1. Ag2Br6Rb [C2/m]: r²SCAN+rVV10 mean Bader charge on rubidium atoms 0.84 e, mean Bader charge on silver atoms 0.56 e, mean Bader charge on bromine atoms -0.33 e
2. CrLaO6Pd [P-31c]: DFT-r2SCAN mean Bader charge on lanthanum atoms 2.30 e, mean Bader charge on palladium atoms 1.56 e, mean Bader charge on chromium atoms 2.19 e, mean Bader charge on oxygen atoms -1.01 e
3. Al4Cu3Sr2Zn [P-4m2]: DFT-r2SCAN mean Bader charge on strontium atoms 1.34 e, mean Bader charge on copper atoms -1.60 e, mean Bader charge on zinc atoms -1.01 e, mean Bader charge on aluminum atoms 0.78 e
4. Bi2Pd2Sr [P2_1/m]: r²SCAN+rVV10 mean Bader charge on strontium atoms 1.43 e, mean Bader charge on palladium atoms -0.68 e, mean Bader charge on bismuth atoms -0.04 e
5. S6Y5 [C2/m]: DFT-r2SCAN mean Bader charge on yttrium atoms 1.85 e, mean Bader charge on sulfur atoms -1.54 e
6. Ba3In2Ir [C2/c]: DFT-r2SCAN mean Bader charge on barium atoms 1.11 e, mean Bader charge on iridium atoms -1.71 e, mean Bader charge on indium atoms -0.80 e
7. ScZr3Ti2 [P-62m]: DFT-r2SCAN mean Bader charge on scandium atoms 1.17 e, mean Bader charge on zirconium atoms -0.31 e, mean Bader charge on titanium atoms -0.12 e
8. InRuSc3 [Fmmm]: DFT-r2SCAN mean Bader charge on scandium atoms 1.37 e, mean Bader charge on ruthenium atoms -2.55 e, mean Bader charge on indium atoms -1.57 e
9. AgCa2PaS5 [Cmc2_1]: r²SCAN+rVV10 mean Bader charge on silver atoms 0.31 e, mean Bader charge on calcium atoms 1.53 e, mean Bader charge on protactinium atoms 2.33 e, mean Bader charge on sulfur atoms -1.14 e
10. C14H11ClN2O [P-1]: r²SCAN+rVV10 mean Bader charge on carbon atoms 0.14 e, mean Bader charge on hydrogen atoms 0.19 e, mean Bader charge on oxygen atoms -1.18 e, mean Bader charge on nitrogen atoms -1.30 e, mean Bader charge on chlorine atoms -0.26 e
11. TiAl2 [I41/amd]: DFT-r2SCAN mean Bader charge on titanium atoms 0.87 e, mean Bader charge on aluminum atoms -0.44 e
12. Pt13Ag3 [Amm2]: DFT-r2SCAN mean Bader charge on platinum atoms -0.07 e, mean Bader charge on silver atoms 0.30 e
13. GeS4Se3Y8 [R-3m]: DFT-r2SCAN mean Bader charge on yttrium atoms 1.73 e, mean Bader charge on germanium atoms -2.18 e, mean Bader charge on selenium atoms -1.56 e, mean Bader charge on sulfur atoms -1.73 e
14. Ge4LaRh6 [P-6m2]: DFT-r2SCAN mean Bader charge on lanthanum atoms 1.58 e, mean Bader charge on rhodium atoms -0.44 e, mean Bader charge on germanium atoms 0.26 e
15. NdSe2 [P4/nmm]: DFT-r2SCAN mean Bader charge on neodymium atoms 1.87 e, mean Bader charge on selenium atoms -0.94 e
16. CrCs2CuS4 [C2/c]: r²SCAN+rVV10 mean Bader charge on cesium atoms 0.83 e, mean Bader charge on copper atoms 0.54 e, mean Bader charge on chromium atoms 1.34 e, mean Bader charge on sulfur atoms -0.88 e